Simulation summary

[GGA-PBEsol] Au3PdSn6(001) surface (P21/c), t_film = 19.2 Å: mean nearest-neighbour distance = 2.704 Å, slab thickness d between the centres of the outermost atoms = 18.30 Å, shortest interatomic distance d_min = 2.616 Å
[r²SCAN] N6YZr5(010) surface (C2/m), t_film = 14.6 Å: mean nearest-neighbour distance = 2.237 Å, slab thickness d between the centres of the outermost atoms = 12.95 Å, shortest interatomic distance d_min = 2.138 Å
[r²SCAN] CuIr8(110) surface (I4/mmm), t_film = 11.4 Å: mean nearest-neighbour distance = 2.635 Å, slab thickness d between the centres of the outermost atoms = 9.374 Å, shortest interatomic distance d_min = 2.613 Å
[r²SCAN] Y6Bi3TeSe2 (C2/m), (010) surface, 19.2 Å film: mean nearest-neighbour distance = 2.976 Å, slab thickness d between the centres of the outermost atoms = 18.01 Å, shortest interatomic distance d_min = 2.857 Å
[HSE] MgTe3Zn2(100) surface (I-4m2), t_film = 10.9 Å: mean nearest-neighbour distance = 2.654 Å, slab thickness d between the centres of the outermost atoms = 9.283 Å, shortest interatomic distance d_min = 2.598 Å
[r²SCAN] copper aluminum selenide(101) surface (P42/m), t_film = 16.7 Å: mean nearest-neighbour distance = 2.292 Å, slab thickness d between the centres of the outermost atoms = 15.77 Å, shortest interatomic distance d_min = 2.238 Å
[HSE] YWN3 (Ama2), (010) surface, 21.7 Å film: mean nearest-neighbour distance = 1.944 Å, slab thickness d between the centres of the outermost atoms = 20.07 Å, shortest interatomic distance d_min = 1.785 Å
[r²SCAN] Mo2N6TiZr3(100) surface (C2/m), t_film = 15.5 Å: mean nearest-neighbour distance = 2.152 Å, slab thickness d between the centres of the outermost atoms = 14.22 Å, shortest interatomic distance d_min = 2.114 Å
[GGA-PBEsol] Co2IrW, (010)-oriented slab, approximately 9 Å in thickness, {10-10}-oriented in the parent hexagonal frame, rhodium in place of the outermost iridium: mean nearest-neighbour distance = 2.460 Å, vertical height h between the lowest and highest atoms = 7.302 Å, separation between a replacement atom and the closest atom in the rest of the thin film = 2.519 Å
[r²SCAN] GaPt2SbZr2(110) surface (I-42d), t_film = 6.6 Å: mean nearest-neighbour distance = 2.629 Å, slab thickness d between the centres of the outermost atoms = 4.848 Å, shortest interatomic distance d_min = 2.560 Å
[r²SCAN] L21 InMnPd2(110) surface, t_film = 4.5 Å: mean nearest-neighbour distance = 2.664 Å, slab thickness d between the centres of the outermost atoms = 2.663 Å, shortest interatomic distance d_min = 2.625 Å
[r²SCAN] TiV2Si6 (C222), (001) surface, 12.8 Å film: mean nearest-neighbour distance = 2.483 Å, slab thickness d between the centres of the outermost atoms = 10.81 Å, shortest interatomic distance d_min = 2.427 Å
[HSE06+D3] zinc tetracyanidoborate (P-3m1), nanosheet, thickness 1 layer: mean nearest-neighbour distance = 1.246 Å, vertical height h between the lowest and highest atoms = 9.955 Å, length of lattice vector a = 7.436 Å
[HSE] YFeF6 (Fm-3m), (001) surface, 12.3 Å film: mean nearest-neighbour distance = 1.952 Å, slab thickness d between the centres of the outermost atoms = 12.02 Å, shortest interatomic distance d_min = 1.784 Å
[r²SCAN] CaCu4Mg2(101) surface (I4/mcm), t_film = 11.1 Å: mean nearest-neighbour distance = 2.553 Å, slab thickness d between the centres of the outermost atoms = 10.23 Å, shortest interatomic distance d_min = 2.353 Å
[GGA-PBEsol] Sc2NiAl4Si2, (001) film, about 9 Å thick (on the ordered crystal's own axes), with Lu for the outermost Sc: mean nearest-neighbour distance = 2.559 Å, vertical height h between the lowest and highest atoms = 6.901 Å, separation between a replacement atom and the closest atom in the rest of the thin film = 2.818 Å
[r²SCAN] CuGeTi(001) surface (I4/mmm), t_film = 13.0 Å: mean nearest-neighbour distance = 2.556 Å, slab thickness d between the centres of the outermost atoms = 10.66 Å, shortest interatomic distance d_min = 2.533 Å
[r²SCAN] Au5Cu (Amm2), (010) surface, 4.3 Å film: mean nearest-neighbour distance = 2.691 Å, slab thickness d between the centres of the outermost atoms = 2.878 Å, shortest interatomic distance d_min = 2.380 Å
[r²SCAN] CdMgO6Zn4(100) surface (C2/m), t_film = 19.5 Å: mean nearest-neighbour distance = 2.117 Å, slab thickness d between the centres of the outermost atoms = 17.60 Å, shortest interatomic distance d_min = 2.045 Å
[r²SCAN] Rb2TeCl2Br4 (I4/m), (101) surface, 12.2 Å film: mean nearest-neighbour distance = 2.815 Å, slab thickness d between the centres of the outermost atoms = 9.556 Å, shortest interatomic distance d_min = 2.550 Å
[r²SCAN] ZrNiSi (P4/nmm), (001) surface, 12.7 Å film: mean nearest-neighbour distance = 2.488 Å, slab thickness d between the centres of the outermost atoms = 10.23 Å, shortest interatomic distance d_min = 2.370 Å
[HSE] ordered Sr0.2Ca0.8O(010) surface (C2/m), t_film = 6.8 Å: mean nearest-neighbour distance = 2.240 Å, slab thickness d between the centres of the outermost atoms = 5.330 Å, shortest interatomic distance d_min = 2.205 Å
[r²SCAN] MnRh2Sb(100) surface (I4/mmm), t_film = 8.2 Å: mean nearest-neighbour distance = 2.652 Å, slab thickness d between the centres of the outermost atoms = 6.564 Å, shortest interatomic distance d_min = 2.566 Å
[GGA-PBEsol] La2Mn2O3Se2(100) surface (I4/mmm), t_film = 6.0 Å (remark: not the ground state): mean nearest-neighbour distance = 2.263 Å, slab thickness d between the centres of the outermost atoms = 4.128 Å, shortest interatomic distance d_min = 2.003 Å
[r²SCAN] NSc2Sn(11-20) surface (R-3m), t_film = 9.8 Å: mean nearest-neighbour distance = 2.358 Å, slab thickness d between the centres of the outermost atoms = 8.363 Å, shortest interatomic distance d_min = 2.072 Å
[r2SCAN+D3(BJ)] CNb2SSe (P3m1), nanosheet, 2L: mean nearest-neighbour distance = 2.361 Å, vertical height h between the lowest and highest atoms = 14.56 Å, average interlayer distance d = 8.798 Å
[r²SCAN] Hf3Si2(101) surface (P4/mbm), t_film = 8.0 Å: mean nearest-neighbour distance = 2.605 Å, slab thickness d between the centres of the outermost atoms = 7.247 Å, shortest interatomic distance d_min = 2.409 Å
[HSE] discandium trisulfide(001) surface (Fddd), t_film = 5.5 Å: mean nearest-neighbour distance = 2.473 Å, slab thickness d between the centres of the outermost atoms = 3.608 Å, shortest interatomic distance d_min = 2.432 Å
[r²SCAN] BaBiY(100) surface (I4/mmm), t_film = 4.9 Å: mean nearest-neighbour distance = 3.313 Å, slab thickness d between the centres of the outermost atoms = 3.330 Å, shortest interatomic distance d_min = 3.170 Å
[r²SCAN] OZr3(11-20) surface (P6322), t_film = 5.6 Å: mean nearest-neighbour distance = 2.271 Å, slab thickness d between the centres of the outermost atoms = 4.381 Å, shortest interatomic distance d_min = 2.102 Å
[r²SCAN] CuTa(100) surface (P4/nmm), t_film = 11.1 Å: mean nearest-neighbour distance = 2.577 Å, slab thickness d between the centres of the outermost atoms = 9.715 Å, shortest interatomic distance d_min = 2.464 Å
[GGA-PBEsol] LaSc5Zn4, (101)-oriented slab, slab thickness of about 10 Å, indexed in the ordered cell, Sc atoms nearest the surface replaced with Hf: mean nearest-neighbour distance = 2.844 Å, vertical height h between the lowest and highest atoms = 8.972 Å, separation between a replacement atom and the closest atom in the rest of the thin film = 2.784 Å